Q: What does HISS+SOC give for the CdSbO<sub>2</sub>Cl(010) surface (P2<sub>1</sub>/m, No. 11) (8.0 Å slab)?
A: The ionisation energy is 6.89 eV.

Q: What does PBEsol give for neutral v<sub>Pd</sub> in intermetallic Zr<sub>3</sub>PdZn<sub>2</sub> (P4/mmm, No. 123) (24-site supercell)?
A: The near-Fermi-level density of states (DOS, window half-width ≈ 0.4 eV) is 0.808 states/eV per atom.

Task: estimate the HSE12s result for intermetallic TaNb<sub>4</sub>Fe (C2/m, No. 12).
Answer: net magnetic moment μ 0.19 μB/atom

Task: estimate the LDA result for the U<sub>2</sub>PN<sub>2</sub>(10-11) surface (P-3m1, No. 164) (5.8 Å slab) (remark: doubtful).
Answer: vacuum work function 2.62 eV

Q: What does r²SCAN give for Bi<sub>Hf</sub> in cubic Hf<sub>3</sub>N<sub>4</sub> (I-43d, No. 220) (1 of 12 replaced) (remark: doubtful)?
A: The ΔE<sub>sub</sub> is 8.35 eV.

Task: estimate the r2SCAN+D3(BJ) result for NbV2S6 (Cm).
Answer: volume 18.2 A^3/atom

Q: What does r²SCAN give for Mo<sub>Ag</sub> (5-fold site) in Ag<sub>6</sub>GeSO<sub>8</sub> (I4<sub>1</sub>/amd, No. 141) (1 of 12 replaced) (remark: doubtful: the run may have ended in a false, metastable or unconverged electronic or spin state)?
A: The ΔE<sub>sub</sub> is 0.36 eV.

Task: estimate the rVV10 result for the (100) surface of Li2BaGeO4 (I-42m) (13.4 Å film).
Answer: calculated E<sub>g</sub> (direct) 2.776 eV

Task: estimate the r²SCAN result for intermetallic YHfNi (P4/nmm, No. 129).
Answer: near-Fermi-level density of states (DOS, window half-width ≈ 0.4 eV) 0.872 states/eV per atom

Task: estimate the HSE06 result for the (001) surface of rubidium sodium cadmium oxide (RbNaCdO<sub>2</sub>) (C2/c, No. 15) (9.6 Å slab).
Answer: surface energy 0.45 J m-2

Q: What does HSE06 give for the Ga<sub>3</sub>NP<sub>2</sub>(010) surface (Imm2, No. 44) (21.9 Å slab)?
A: The average nearest-neighbor distance ⟨d<sub>NN</sub>⟩ is 2.099 Å, the slab thickness d between the centres of the outermost atoms is 20.51 Å and the shortest nearest-neighbor distance is 1.932 Å.

Q: What does r²SCAN give for a (10-10)-cut slab of palladium gold antimonide (PdAuSb<sub>2</sub>) (thickness: approx. 15 Å)?
A: The near-Fermi-level density of states (DOS, window half-width ≈ 0.2 eV) is 0.445 states/eV per atom.